HISS gives Sn_Zn-H complex near the a-Al2O3/a-InGaZn4O7 interface (0.3 Å into the a-InGaZn4O7 from interface 1) (remark: one site in one model; a metastable level in HSE06; the glass itself may hold the carrier; its depth differs with its charge; the same calculation in HSE06 missed its lab check) a transition level above valence band of amorphous InGaZn4O7 (+3/+2) of 3.17 eV.